First-principles data

We ran r2SCAN+rVV10 on a Va$_{O}^{×}$ center (site 5 of 6) in trigonal MgZnO$_2$ in P3m1 (48-site supercell, all Δμ = 0 relative to the elemental phases) (remark: doubtful: it includes the strain energy of another functional's geometry) and found that its formation energy is 5.9 eV.
When a Va$_{O}^{×}$ center (next to 1 Hf and 2 Zr) in orthorhombic HfZrO$_4$ in Cmmm (24-site supercell, all Δμ = 0 relative to the elemental phases) is calculated with DFT-PBE, the formation energy is 6.8 eV.